At the r2SCAN+rVV10 level, orthorhombic La₅Pt₂N₂ [Ima2] shows a theoretical band gap with SOC of 0.00 eV.
At the r2SCAN+rVV10 level, tetragonal Cs₂PoBr₂Cl₄ [I4/mmm] shows a distance between the nearest polonium and chlorine atoms of 2.61 Å, a distance between the nearest polonium and bromine atoms of 2.76 Å and a distance between the nearest cesium and chlorine atoms of 3.75 Å.